Simulation summary

At the PBEsol level, Ba₃SrSbBr₅ (space group Imm2) shows a hole mass (harmonic mean over directions) of 0.597 m_e, a shear modulus (Hill average) of 10.96 GPa, a Young's modulus (Hill average) of 28.39 GPa, a highest zone-centre vibration of the computed cell of 140.2 cm⁻¹, an energy of mixing from Sr4SbBr5 and Ba4SbBr5 in the C2/m structure of -10.65 meV/atom and a Poisson's ratio (Hill average) of 0.295. At the r²SCAN level, fluorite-type nickel disilicide (-2.25% isotropic strain within the (110) plane) shows a calculated band gap of 0.0 eV.